## monoclinic GaBiTa2O8 [Cm]
r2SCAN results
mean atomic volume: 12.6 Å^3/atom

## CdZn3Se2Te2 [R3m]
MACE-MPA-0 (machine-learned potential) results
bulk modulus: 46 GPa

## Hf2PtNiGe2 [R3m], on the lattice of Ti2PtNiGe2
r2SCAN results
hole effective mass (harmonic mean over directions): 0.552 m_e
Hill-averaged shear modulus GH: 93.78 GPa
Young's modulus (Voigt–Reuss–Hill average): 248.6 GPa
C11: 361.4 GPa
C12: 180.4 GPa

## CdMgZn3O5 [P1], +1.2% uniaxial strain along [010]
HSE06 results
computed lowest direct bandgap: 2.437 eV
strain energy: 0.597 meV/atom
σ_uniaxial (tensile > 0): 1.344 GPa

## monoclinic Mg2SnGeO6 [C2/m]
r2SCAN results
computed lowest direct bandgap: 3.154 eV

## orthorhombic LiSb3O4Br2 [Amm2], +2% biaxial strain in the (100) plane, other dimensions held
DD-RSH-CAM results
computed lowest direct bandgap: 3.832 eV

## monoclinic ZnAl2SnN4 [Cm]
r2SCAN results
effective mass of electrons: 0.22 m_e

## rhombohedral In4P3As [R3m]
PBEsol results
mean atomic volume: 26.1 Å^3/atom

## orthorhombic ScHSSe [Cmc21], +3% biaxial strain in the (010) plane, other dimensions held
rev-vdW-DF2 results
photon energy at which the absorption coefficient reaches 10 μm⁻¹: 2.100 eV
optical reflectivity at a wavelength of 589 nm: 28.60 %
refractive index at 589 nm: 3.222
k (589 nm): 0.473
refractive index at 193 nm: 1.812
k (193 nm): 1.327

## trigonal TiCo2As2 [P-3m1], +0.5% uniaxial strain along [1-100]
PBEsol results
DOS within ~0.2 eV of EF: 0.813 states/eV per atom
strain energy: 0.136 meV/atom
σ_uniaxial (tensile > 0): 0.707 GPa

## Ta4V2MnFe [P4/mmm]
PBEsol+DMFT results
largest long-lived d-shell local moment in the paramagnetic state: 0.323 Bohr magnetons
max. instantaneous d moment: 1.861 Bohr magnetons
mass enhancement m*/m: 1.283

## hexagonal TaW3S8 [P-6m2]
GFN1-xTB (tight binding) results
remark: doubtful: it relaxed to a cell whose proportions differ from the given one's by over 8%
computed energy band gap: 0.00 eV

## orthorhombic PtSbSe [Pmn21]
r2SCAN results
ΔEf: -0.46 eV atom⁻¹

## hexagonal Hf6GaSi [P-6m2]
r2SCAN results
ΔEf: -0.26 eV atom⁻¹

## orthorhombic CTe2 [Pbcn], -0.8% biaxial strain in the (001) plane
r2SCAN+D3(BJ) results
hole effective mass (harmonic mean over directions): 0.370 m_e
strain energy: 0.200 meV/atom
⟨σ∥⟩ (tension positive): -0.116 GPa

## tetragonal La2Ni4InSi3 [P-4m2]
MACE-MPA-0 (machine-learned potential) results
wavenumber of the lowest-lying optical phonon at the Brillouin zone centre (negative if imaginary): 69.91 cm-1

## orthorhombic Nb3Co4Ge4 [Immm], on the lattice of Hf3Co4Ge4
PBEsol results
bulk modulus: 167 GPa

## monoclinic Hf2Pd3Au4 [C2/m], +1.6% uniaxial strain along [010]
GAM results
DOS within ~0.2 eV of EF: 0.373 states/eV per atom

## hexagonal RhGa2Al6 [P-62m]
HSE06 results
bulk modulus: 91 GPa

## Pt5NiSb [P4/mmm]
PET-OMat-S (machine-learned potential) results
mean atomic volume: 16.8 Å^3/atom

## Y2BiN2 [I4/mmm]
PBEsol results
wavenumber of the lowest-lying optical phonon at the Brillouin zone centre (negative if imaginary): 43.53 cm-1

## rhombohedral Hg2Zn5S4Se3 [R3m]
PET-OMAD-S (machine-learned potential) results
Hill-averaged shear modulus GH: 24.48 GPa
Young's modulus (Voigt–Reuss–Hill average): 65.03 GPa
C11: 92.29 GPa
C12: 47.04 GPa
C13: 42.35 GPa
C33: 123.7 GPa

## orthorhombic Mo3Co3Ru2 [Pmm2]
PBEsol results
remark: doubtful
DOS within ~0.2 eV of EF: 1.234 states/eV per atom

## orthorhombic RbScGaF7 [Amm2], +2.4% uniaxial strain along [001], other dimensions held
MACE-MPA-0 (machine-learned potential) results
strain energy: 2.283 meV/atom
σ_uniaxial (tensile > 0): 2.044 GPa